Q: What does r²SCAN give for BaPdCuP2 (I-4m2)?
A: The reflectance (450 nm) is 42 %, the reflectance (550 nm) is 40 %, the reflectance (633 nm) is 41 % and the reflectance (650 nm) is 41 %.

Task: estimate the r²SCAN result for CrPd3Pt4 (I4/mmm).
Answer: reflectance (450 nm) 67 %, reflectance (550 nm) 72 %, reflectance (633 nm) 74 % and reflectance (650 nm) 73 %

Task: estimate the r²SCAN result for La3Pd4Sn4 (Immm).
Answer: reflectance (450 nm) 46 %, reflectance (550 nm) 51 %, reflectance (633 nm) 52 % and reflectance (650 nm) 54 %

Task: estimate the r²SCAN result for GaAg5La6 (Immm).
Answer: reflectance (450 nm) 49 %, reflectance (550 nm) 52 %, reflectance (633 nm) 56 % and reflectance (650 nm) 57 %

Q: What does r²SCAN+rVV10 give for Ag3K4Br10 (I4/mmm)?
A: The reflectance (450 nm) is 2 %, the reflectance (550 nm) is 9 %, the reflectance (633 nm) is 15 % and the reflectance (650 nm) is 17 %.

Task: estimate the r²SCAN result for Zr4ZnAlN2 (P-6m2).
Answer: reflectance (450 nm) 53 %, reflectance (550 nm) 50 %, reflectance (633 nm) 49 % and reflectance (650 nm) 50 %

Q: What does r²SCAN give for GaCu2La2 (Immm)?
A: The reflectance (450 nm) is 56 %, the reflectance (550 nm) is 63 %, the reflectance (633 nm) is 62 % and the reflectance (650 nm) is 61 %.

Task: estimate the r²SCAN result for Au2PdMg3 (P4/mmm).
Answer: reflectance (450 nm) 79 %, reflectance (550 nm) 80 %, reflectance (633 nm) 81 % and reflectance (650 nm) 80 %

Q: What does r²SCAN give for SnScLa2 (P4/mmm)?
A: The reflectance (450 nm) is 46 %, the reflectance (550 nm) is 55 %, the reflectance (633 nm) is 57 % and the reflectance (650 nm) is 57 %.

Task: estimate the r²SCAN result for Pt2LuSi2 (P4/nmm).
Answer: reflectance (450 nm) 38 %, reflectance (550 nm) 42 %, reflectance (633 nm) 45 % and reflectance (650 nm) 47 %

Task: estimate the r²SCAN result for TiTa5Ru6 (Immm).
Answer: reflectance (450 nm) 58 %, reflectance (550 nm) 54 %, reflectance (633 nm) 55 % and reflectance (650 nm) 55 %

Q: What does r²SCAN give for PdNi2Y3 (P4/mmm)?
A: The reflectance (450 nm) is 41 %, the reflectance (550 nm) is 45 %, the reflectance (633 nm) is 50 % and the reflectance (650 nm) is 52 %.

Q: What does r²SCAN give for LaGe5 (Immm)?
A: The reflectance (450 nm) is 65 %, the reflectance (550 nm) is 67 %, the reflectance (633 nm) is 66 % and the reflectance (650 nm) is 66 %.

Task: estimate the r²SCAN result for YAgInSn (Pmmm).
Answer: reflectance (450 nm) 62 %, reflectance (550 nm) 66 %, reflectance (633 nm) 67 % and reflectance (650 nm) 67 %

Q: What does r²SCAN give for AlPd4V (P4/mmm)?
A: The reflectance (450 nm) is 56 %, the reflectance (550 nm) is 61 %, the reflectance (633 nm) is 64 % and the reflectance (650 nm) is 65 %.

Task: estimate the r²SCAN result for AgCaO2 (C2/m).
Answer: reflectance (450 nm) 28 %, reflectance (550 nm) 35 %, reflectance (633 nm) 44 % and reflectance (650 nm) 44 %

Task: estimate the r²SCAN+rVV10 result for Cu2As2Se5 (C2/m).
Answer: reflectance (450 nm) 29 %, reflectance (550 nm) 32 %, reflectance (633 nm) 36 % and reflectance (650 nm) 35 %

Task: estimate the r²SCAN result for Tl2F5 (C2/c).
Answer: reflectance (450 nm) 3 %, reflectance (550 nm) 0.0 %, reflectance (633 nm) 21 % and reflectance (650 nm) 29 %

Task: estimate the r²SCAN result for In2Pt9Pd (P4/mmm).
Answer: reflectance (450 nm) 58 %, reflectance (550 nm) 66 %, reflectance (633 nm) 68 % and reflectance (650 nm) 68 %

Q: What does r²SCAN give for Y2NbIr3 (P63/mmc)?
A: The reflectance (450 nm) is 52 %, the reflectance (550 nm) is 52 %, the reflectance (633 nm) is 55 % and the reflectance (650 nm) is 55 %.

Q: What does r²SCAN give for GaPd3Y3 (C2/m)?
A: The reflectance (450 nm) is 42 %, the reflectance (550 nm) is 52 %, the reflectance (633 nm) is 58 % and the reflectance (650 nm) is 58 %.

Task: estimate the r²SCAN result for Sc2MoRh9 (P4/mmm).
Answer: reflectance (450 nm) 59 %, reflectance (550 nm) 68 %, reflectance (633 nm) 70 % and reflectance (650 nm) 70 %

Task: estimate the r²SCAN result for Pt2Pd2P (Ccc2).
Answer: reflectance (450 nm) 46 %, reflectance (550 nm) 55 %, reflectance (633 nm) 60 % and reflectance (650 nm) 61 %

Task: estimate the r²SCAN result for Al2Mg2Ba (I4/mmm).
Answer: reflectance (450 nm) 50 %, reflectance (550 nm) 52 %, reflectance (633 nm) 58 % and reflectance (650 nm) 59 %

Task: estimate the r²SCAN result for WTa (P4/nmm).
Answer: reflectance (450 nm) 52 %, reflectance (550 nm) 53 %, reflectance (633 nm) 56 % and reflectance (650 nm) 56 %

Task: estimate the r²SCAN result for ZnCu3Hf (P2_1/m).
Answer: reflectance (450 nm) 49 %, reflectance (550 nm) 58 %, reflectance (633 nm) 64 % and reflectance (650 nm) 65 %

Q: What does r²SCAN give for Pt5Ni5W2 (C2/m)?
A: The reflectance (450 nm) is 66 %, the reflectance (550 nm) is 67 %, the reflectance (633 nm) is 65 % and the reflectance (650 nm) is 65 %.

Task: estimate the r²SCAN result for SnZnAg6 (P-1).
Answer: reflectance (450 nm) 70 %, reflectance (550 nm) 74 %, reflectance (633 nm) 77 % and reflectance (650 nm) 78 %

Q: What does r²SCAN give for Al6AuY2Ge4 (R-3m)?
A: The reflectance (450 nm) is 47 %, the reflectance (550 nm) is 48 %, the reflectance (633 nm) is 49 % and the reflectance (650 nm) is 47 %.

Q: What does r²SCAN+rVV10 give for LaInBi2 (P4/mmm)?
A: The reflectance (450 nm) is 51 %, the reflectance (550 nm) is 53 %, the reflectance (633 nm) is 57 % and the reflectance (650 nm) is 58 %.

Q: What does r²SCAN give for SrAgAu2Zn (I-4m2)?
A: The reflectance (450 nm) is 64 %, the reflectance (550 nm) is 63 %, the reflectance (633 nm) is 71 % and the reflectance (650 nm) is 73 %.

Q: What does r²SCAN give for Pt2DyGe2 (I4/mmm)?
A: The reflectance (450 nm) is 40 %, the reflectance (550 nm) is 48 %, the reflectance (633 nm) is 52 % and the reflectance (650 nm) is 55 %.